Computed values

Nb on the Si site in hexagonal pentatitanium trisilicide (Ti₅Si₃) (space group P6₃/mcm) was studied in r²SCAN, where its Nb magnetic moment equals 0 μB, its trace of the relaxation volume tensor equals 7.5 Å3, its shortest niobium-titanium distance equals 2.61 angstrom and its shortest niobium-silicon distance equals 2.81 angstrom.